DFT results

Q: What does rSCAN give for layered hexagonal aluminum nitride?
A: The E − E<sub>WZ</sub> is 116.8 meV per atom.

Q: What does PET-OMat-S (machine-learned potential) give for Sc<sub>3</sub>Y<sub>2</sub>N<sub>5</sub> (R-3m, No. 166)?
A: The min. optical phonon freq. at Γ (imag. as negative) is 95.88 cm^-1.

Q: What does DFT (r2SCAN) give for YLu<sub>2</sub>ScO<sub>6</sub> (R3, No. 146) ((11-20)-plane biaxial strain: -0.5%)?
A: The theoretical E<sub>g</sub> (direct) is 4.703 eV.

Task: estimate the CHGNet 0.3.0 (machine-learned potential) result for IrCoAl<sub>2</sub> (P4/mmm, No. 123) (+3.6% [001] uniaxial strain, lateral dimensions fixed).
Answer: strain energy per atom 9.929 meV per atom and uniaxial stress σ (positive in tension) 6.997 GPa

Task: estimate the r2SCAN+D3(BJ)-ATM result for Na<sub>4</sub>CuPdF<sub>8</sub> (P-1, No. 2).
Answer: net magnetic moment μ 0.1 μB per atom

Q: What does PET-OMat-S (machine-learned potential) give for titanium monosilicide (TiSi) (Cmmm, No. 65) ((010)-plane biaxial strain: +3%)?
A: The min. optical phonon freq. at Γ (imag. as negative) is 181.6 cm^-1.

Q: What does DFT (LDA) give for CaCu<sub>2</sub>Si<sub>2</sub> (I4/mmm, No. 139) (at 8 GPa)?
A: The DOS within ~0.2 eV of E<sub>F</sub> is 0.288 states/eV per atom.

Q: What does PBE+U give for TlFeSiO<sub>4</sub> (P2<sub>1</sub>3, No. 198)?
A: The largest atomic spin magnetic moment is 4.270 μB.

Task: estimate the PET-OMat-S (machine-learned potential) result for TaNbC (P-3m1, No. 164) ((11-20)-plane biaxial strain: +0.75%).
Answer: min. optical phonon freq. at Γ (imag. as negative) 54.42 cm^-1

Q: What does DFT (LDA) give for an atomically thin sheet of MgGeSe<sub>2</sub>?
A: The theoretical E<sub>gap</sub> is 1.0 eV.

Task: estimate the DFT-PBE result for MgMnNi2Cu2 (Cmc21).
Answer: lattice constant a 4.876 Å, cell parameter along the b axis 8.329 Å and cell parameter along the c axis 7.771 Å

Q: What does DFT-PBEsol give for TiSnS<sub>4</sub> (Imma, No. 74) (at 3 GPa)?
A: The volume per atom is 20 Å³/atom.

Q: What does PBE+D3(BJ) give for HfZrNbTe<sub>6</sub> (P3m1, No. 156)?
A: The formation energy is -0.7 eV/atom.

Q: What does GFN1-xTB (tight binding) give for Ga6P5As (C222)?
A: The min. optical phonon freq. at Γ (imag. as negative) is 77.65 cm^-1.

Q: What does DFT (LDA) give for PbTiO<sub>2</sub>Se (P4/mmm, No. 123)?
A: The volume per atom is 16 Å³/atom.

Q: What does DFT-PBE give for InSrN (P42/mmc) (on the lattice of LiSrN)?
A: The B<sub>0</sub> is 124 GPa.